M-type LuTaO4 (C2/c), Y substituting for Lu, 1 in 4 by HSE → calculated widest gap near the Fermi level 5.744 eV, calculated gap between filled and empty levels 5.744 eV
In$_{5}$GaP$_{6}$ (C2, No. 5), neutral point defect V$_{P}$ (site 1 of 3), 36-atom cell by SCAN+rVV10 (remark: doubtful: the moment doesn't fit the electron count, so bands are partly filled on this k-mesh) → net spin moment of the cell 0.500 μB, largest spin moment on one atom 0.042 μB
Mo$_{12}$Ir$_{2}$PtAl (Pmm2, No. 25), neutral point defect V$_{Ir}$ (site 1 of 2), 32-atom cell by r²SCAN → mean outward shift of the defect site's first shell of neighbours -0.059 Å, largest shift of a host atom 0.078 Å
TaSi$_{2}$C$_{3}$ (Cm, No. 8) by OFR2 → density of states within about 0.4 eV of the Fermi level 0.267 states/eV per atom
Ga2Al2PSb3 (Cm), (010) surface, 10.5 Å film by HSE → calculated band gap 1.12 eV
Rb2PtH6 (Fm-3m) by mBEEF → calculated widest gap near the Fermi level 4.652 eV, calculated gap between filled and empty levels 4.652 eV
Zr$_{4}$Sn$_{2}$CN (P$\bar{3}$m1, No. 164), neutral point defect Sn$_{Zr}$ (next to 3 C), 32-atom cell by r²SCAN+SOC → density of states within about 0.4 eV of the Fermi level 0.405 states/eV per atom
TaNb$_{2}$Ru$_{3}$GeSi$_{2}$ (Amm2, No. 38) by AM05 → density of states within about 0.4 eV of the Fermi level 0.692 states/eV per atom